La2FeAgN (P4/mmm, No. 123) by r2SCAN with spin–orbit coupling => MAE density 0.064 MJ/m³, magnetic anisotropy energy (MAE) 0.042 meV per magnetic atom
In8Sb (I4/mmm, No. 139) by DFT-r2SCAN => hull distance 95 meV atom⁻¹
Rb3U2TiTe6 (C2/m) by DFT-HSE06 => computed band-gap energy 0.72 eV
Ba2Ca2Ga3 (C2/m, No. 12) by DFT-r2SCAN => Ca NQCC (absolute value) 2.91 MHz, highest nuclear quadrupole resonance frequency of calcium 0.623 MHz
Nb2Mn3Ru (C2, No. 5) by DFT-r2SCAN => hull distance 31 meV atom⁻¹, E_coh per atom 4.92 eV/atom, density of states at the Fermi level 1.04 per eV per atom, band-structure Sommerfeld coefficient γ_band 14.76 mJ/(mol K²), mass density 8.41 g/cm^3
c-hafnium(IV) nitride, nitrogen-site oxygen, Δμ from equilibrium with the host's decomposition products by r2SCAN with HSE06 band edges (remark: further charges may be stable) => ΔEf(q = +1) with the Fermi energy at the VBM -0.01 eV, ΔEf(q = 0) with the Fermi energy at the VBM 1.93 eV
K2Cu2MnTe4 (C2/m, No. 12) by r2SCAN with spin–orbit coupling => MAE density 2.82 MJ/m³, magnetic anisotropy energy (MAE) 4.3 meV per magnetic atom
MnCr2F8 (I-42m) by r2SCAN+U => Mn RMS displacement per axis at 298 K 0.089 Å, Cr RMS displacement per axis at 298 K 0.070 Å, F RMS displacement per axis at 298 K 0.101 Å
KCuZrSe3 (Cmcm, No. 63), copper antisite on the zirconium site by DD-RSH-CAM (remark: further charges may be stable) => triple acceptor level (2-/3-) above Ev 1.13 eV, triple acceptor level (2-/3-) below Ec 0.12 eV
Rb3Mo2Br9 (P63/mmc, No. 194) by r2SCAN with spin–orbit coupling => orbital magnetic moment of molybdenum with spins along c -0.011 μB, orbital magnetic moment of molybdenum with spins along the a axis -0.012 μB
TmIrGe (Pnma, No. 62) by DFT-r2SCAN => zz component of the Ir electric-field-gradient tensor in its principal axis system -14.0 ×10²¹ V/m², Ir-site field-gradient asymmetry parameter 1, Ir NQCC (absolute value) 276 MHz, highest nuclear quadrupole resonance frequency of iridium 159 MHz
half-Heusler TaCoSn by r2SCAN with spin–orbit coupling (remark: The undoped crystal's own electrons and holes change the coefficient by 10 μV/K or more up to 10¹⁸ per cm³ at 900 K, and the second set's often at heavier doping and lower temperature too. Those values hang on the gap, and on giving electrons and holes the same relaxation time. HSE06 gives these bands a gap of 1.44 eV) => undoped Seebeck coefficient at 600 K -44 uV/K
LaAuIn4 (Cmcm, No. 63), 197Au Mössbauer spectroscopy by DFT-r2SCAN => Au quadrupole splitting 0.26 mm/s, zz component of the Au electric-field-gradient tensor in its principal axis system 2.35 ×10²¹ V/m², Au-site field-gradient asymmetry parameter 0.43
Ca4IrGa (C2/c, No. 15) by DFT-r2SCAN => zz component of the Ir electric-field-gradient tensor in its principal axis system -37.9 ×10²¹ V/m², Ir-site field-gradient asymmetry parameter 0.00, Ir NQCC (absolute value) 748 MHz, highest nuclear quadrupole resonance frequency of iridium 374 MHz
MgMoTeO6 (magnesium telluromolybdate) (P21212, No. 18), T = 300 K by r2SCAN+rVV10 => median group velocity of heat-carrying phonons along the direction of highest thermal conductivity 1.8 km s⁻¹
La3Ag3Au2 (P-62m) by DFT-r2SCAN => La-site field-gradient asymmetry parameter 0.05
Sr2YNbO6 (strontium yttrium niobate) (P21/c, No. 14) by DFT-r2SCAN => electron polaron mass 1.9 mₑ
alpha-MoSi2 (I4/mmm), Si 2p3/2 core level by DFT-HSE06 => binding energy with respect to EF 99.58 eV
HfPt5Sb (P4/mmm) by DFT-r2SCAN => lowest-energy plasmon 21.71 eV, width of the photon-energy range with hyperbolic dispersion 0.00 eV
monoclinic aluminium niobate, niobium self-interstitial, at the chemical potential limit most favorable to the defect by r2SCAN with HSE06 band edges => ΔEf(q = -1) with the Fermi energy at the VBM 8.48 eV
Ba6IrPt2 (R-3, No. 148) by DFT-r2SCAN => Ir NQCC (absolute value) 55.8 MHz, highest nuclear quadrupole resonance frequency of iridium 27.9 MHz, zz component of the Pt electric-field-gradient tensor in its principal axis system -5.21 ×10²¹ V/m², Pt-site field-gradient asymmetry parameter 0.00
SrCuAuGe2 (I-4m2, No. 119) by DFT-r2SCAN => zz component of the Au electric-field-gradient tensor in its principal axis system -1.08 ×10²¹ V/m², Au-site field-gradient asymmetry parameter 0.00, Au NQCC (absolute value) 14.3 MHz, highest nuclear quadrupole resonance frequency of gold 7.13 MHz
ordered Sr0.5Ca0.5CuGe (P-3m1, No. 164) by DFT-r2SCAN => VLT (10 nm film) 32 %
Rb6HgO2 (P-31m, No. 162) by r2SCAN+rVV10 => Hg NQCC (absolute value) 84.7 MHz, highest nuclear quadrupole resonance frequency of mercury 42.4 MHz